Calculated properties

We ran DD-r2SCAN on Ga on Si's site next to interstitial H in α-quartz SiO2 in P3221 (net spin 0 μB at charge 0 and 1 μB at charge -1) (remark: it has rearranged away from the named sites; one charge is never the lowest (negative U); from an extrapolated curve; such values missed their lab check) and found that its Franck–Condon relaxation energy in charge state -1 after a vertical transition from charge state 0 is 2.91 eV.